## alpha-VSO5, ferromagnetically ordered
B3LYP results
computed E_gap: 3.56 eV

## trigonal Cd2CaP2 in P-3m1, under 1.5 GPa
PBEsol results
remark: doubtful
direction-averaged optical dielectric constant: 12.07
direction-averaged n(0): 3.475